According to r2SCAN ΔSCF on r2SCAN+rVV10 geometries, a C atom (bonded to 2 H, C and P) of intact adsorbed BuPO3H2 on amorphous Al2O3 bearing 7.2 OH groups per square nanometer (adsorbed at an areal density of 0.45/nm²) (remark: its lab check passed, but had no case like this; one small patch, and a learned potential made the glass; the surface is metastable, as it has a lower form) has a core-level C 1s binding energy (from the vacuum level of the adsorbate-free surface, calibrated to one measured line) of 290.69 eV. At the r2SCAN ΔSCF on r2SCAN+rVV10 geometries level, a C atom (bonded to 3 H and Al) of intact adsorbed AlMe2Cl on bare Co(0001) (coverage 1.19 per nm²) (remark: its lab check passed, but had no case like this; partly dissociated, with a bond stretched by over 18%; at best metastable, as a reacted form is lower; the hole is probably overscreened in this small cell) shows a core-level C 1s binding energy (from the Fermi level, calibrated to one measured line) of 283.53 eV. According to r2SCAN ΔSCF on r2SCAN+rVV10 geometries, a C atom (in C2H5S; bonded to 3 H and C) of reacted EtSH (split into C2H5S (on Si) and H (on C)) on bare 4H-SiC(11-20) (coverage 0.93 per nm²) (remark: its lab check passed, but had no case like this; other products may be lower) has a core-level C 1s binding energy (from the vacuum level of the adsorbate-free surface, calibrated to one measured line) of 289.85 eV, a core-level C 1s binding-energy shift (relative to the substrate's own line) of 2.04 eV, an initial-state part of the C 1s shift (relative to the substrate's own line) of 0.15 eV and a final-state (screening) part of the C 1s shift (relative to the substrate's own line) of 1.89 eV. According to PBEsol ΔSCF on r2SCAN+rVV10 geometries, a C atom (bonded to H, O and C, and to 2 W of the surface) of intact adsorbed benzaldehyde on bare (110)-oriented tungsten surface (adsorbed at an areal density of 0.88/nm²) (remark: its lab check passed, but had no case like this) has a core-level C 1s binding energy (from the Fermi level, calibrated to one measured line) of 285.93 eV. According to HSE06 ΔSCF on r2SCAN+rVV10 geometries, a C atom (bonded to 3 H and N; C-N 1.47 Å; one of 3 alike) of intact adsorbed HfCp(NMe2)3 on F-terminated Si(100)-(2×1) (one F per dimer atom) (adsorbed at an areal density of 0.85/nm²) (remark: its lab check passed, but had no case like this; partly dissociated, with a bond stretched by over 18%; at best metastable, as a reacted form is lower) has a core-level C 1s binding energy (from the vacuum level of the adsorbate-free surface, calibrated to one measured line) of 291.37 eV. According to HSE06 ΔSCF on r2SCAN+rVV10 geometries, a C atom (bonded to H and 2 C) of intact adsorbed hexafluoroacetylacetone (enol) on pristine monoclinic HfO2(001) (adsorbed at an areal density of 0.95/nm²) (remark: its lab check passed, but had no case like this; the surface is metastable, as it has a lower form; at best metastable, as a reacted form is lower; a bond of the surface opens) has a core-level C 1s binding energy (from the vacuum level of the adsorbate-free surface, calibrated to one measured line) of 290.48 eV. According to r2SCAN ΔSCF on r2SCAN+rVV10 geometries, a C atom (in C3H9O3Sn; bonded to 3 H and O; one of 3 alike) of the adsorbed product of the step O-H* + Sn(OMe)4 → O-Sn(OMe)3* + MeOH on hydroxylated wurtzite ZnO(0001), with 5.6 bridging OH per nm² (coverage 0.92 per nm²) (remark: its lab check passed, but had no case like this; the slab has an unscreened polarization field; the slab's own field lowers the top's lines by roughly 0.2 eV against the substrate's; the product may have lower forms) has a core-level C 1s binding energy (from the vacuum level of the adsorbate-free surface, calibrated to one measured line) of 289.50 eV. According to r2SCAN ΔSCF on r2SCAN+rVV10 geometries, a C atom (in C2H6Ga; bonded to 3 H and Ga; one of 2 alike) of the adsorbed product of the step GaMe3 → GaMe2* + Me* on bare Pt(111) (coverage 0.94 per nm²) (remark: its lab check passed, but had no case like this; the program warned about the relaxation's electronic state; the product may have lower forms) has a core-level C 1s binding energy (from the Fermi level, calibrated to one measured line) of 282.51 eV. According to RPBE ΔSCF on r2SCAN+rVV10 geometries, a C atom (in C12H33HfN4, which has no bond to the surface; bonded to 3 H and N; C-N 1.45 Å; one of 3 alike) of reacted Hf(NEtMe)4 (turned into C12H33HfN4 (with H from the slab, with no bond to the surface)) on H_fcc/Ru(0001) at θ_H = 1 (adsorbed at an areal density of 0.63/nm²) (remark: its lab check passed, but had no case like this; other products may be lower; the hole is probably overscreened in this small cell; a charge-transfer final state, so the main line may lie higher) has a core-level C 1s binding energy (from the Fermi level, calibrated to one measured line) of 286.97 eV. At the PBEsol ΔSCF on r2SCAN+rVV10 geometries level, a C atom (in C4O4W; bonded to O and W, and to 3 Ta of the surface; C-O 1.40 Å, C-W 2.26 Å, C-surface Ta 2.10 to 2.38 Å; one of 2 alike) of the adsorbed product of the step W(CO)5* → W(CO)4* + CO* (earlier: W(CO)6 dissociates at its bond to CO) on bare (110)-oriented tantalum surface (adsorbed at an areal density of 0.81/nm²) (remark: its lab check passed, but had no case like this; the product may have lower forms) shows a core-level C 1s binding energy (from the Fermi level, calibrated to one measured line) of 284.67 eV. According to PBEsol ΔSCF on r2SCAN+rVV10 geometries, a C atom (in C6H14NSi; bonded to 2 H and C, and to Si of the surface; C-C 1.58 Å, C-surface Si 1.88 Å) of reacted SiH3(NiPr2) (split into C6H14NSi (on N and Si), H (on Si) and 2 × H (on N)) on bare β-Si3N4 (0001) surface (adsorbed at an areal density of 0.67/nm²) (remark: its lab check passed, but had no case like this; the surface is metastable, as it has a lower form; other products may be lower) has a core-level C 1s binding energy (from the vacuum level of the adsorbate-free surface, calibrated to one measured line) of 289.81 eV. According to RPBE ΔSCF on r2SCAN+rVV10 geometries, a C atom (in CO; bonded to O, and to Ti of the surface) of the adsorbed product of the step CCTBA → CO* + C11H10Co2O5* (CCTBA dissociates at its Co-C bond) on clean TiN(100) slab (adsorbed at an areal density of 0.86/nm²) (remark: its lab check passed, but had no case like this; the product may have lower forms) has a core-level C 1s binding energy (from the Fermi level, calibrated to one measured line) of 285.71 eV.